Computed values

Au2HfGa (I4/mmm)
functional: r2SCAN
Au 5d orbital occupancy per atom: 9.5
occupied Au 5d band centre relative to E$_F$: -5.44 eV
Hf 5d orbital occupancy per atom: 3.1
occupied Hf 5d band centre relative to E$_F$: -3.24 eV
Ga 4s orbital occupancy per atom: 1.3
occupied Ga 4s band centre relative to E$_F$: -6.78 eV

Fe$_2$CoSnC (Cmmm, #65)
functional: r2SCAN
Sn 5p orbital occupancy per atom: 3.0
occupied Sn 5p band centre relative to E$_F$: -4.39 eV
C 2p orbital occupancy per atom: 3.5
occupied C 2p band centre relative to E$_F$: -5.46 eV

HfRh2Sn2 (Pmmn)
functional: r2SCAN
Sn 5p orbital occupancy per atom: 2.7
occupied Sn 5p band centre relative to E$_F$: -3.61 eV

Nb$_5$O$_9$ (P$\bar{1}$, #2)
functional: r2SCAN
Nb 4d orbital occupancy per atom: 3.0
occupied Nb 4d band centre relative to E$_F$: -4.82 eV
O 2p orbital occupancy per atom: 4.9
occupied O 2p band centre relative to E$_F$: -6.16 eV

YMgRh$_4$In$_2$ (P4/mmm, #123)
functional: r2SCAN
In 5p orbital occupancy per atom: 2.2
occupied In 5p band centre relative to E$_F$: -3.14 eV

Gd6RuCl10 (P-1)
functional: r2SCAN+rVV10
Gd 5d orbital occupancy per atom: 1.7
band center ε_5d − E$_{VBM}$ of occupied Gd states: -3.75 eV
Gd 4f orbital occupancy per atom: 7.1
band center ε_4f − E$_{VBM}$ of occupied Gd states: -6.31 eV
Ru 4d orbital occupancy per atom: 7.3
band center ε_4d − E$_{VBM}$ of occupied Ru states: -2.68 eV

DyCoGe (Pnma, #62)
functional: r2SCAN
Dy 5d orbital occupancy per atom: 2.3
occupied Dy 5d band centre relative to E$_F$: -2.47 eV
Co 3d orbital occupancy per atom: 7.8
occupied Co 3d band centre relative to E$_F$: -1.96 eV
Ge 4s orbital occupancy per atom: 1.3
occupied Ge 4s band centre relative to E$_F$: -9.04 eV

HoBi$_2$O$_4$Cl (P4/mmm, #123)
functional: r2SCAN
Ho 5d orbital occupancy per atom: 1.1
band center ε_5d − E$_{VBM}$ of occupied Ho states: -2.95 eV
Bi 6s orbital occupancy per atom: 1.7
band center ε_6s − E$_{VBM}$ of occupied Bi states: -8.14 eV
Bi 6p orbital occupancy per atom: 1.4
band center ε_6p − E$_{VBM}$ of occupied Bi states: -3.39 eV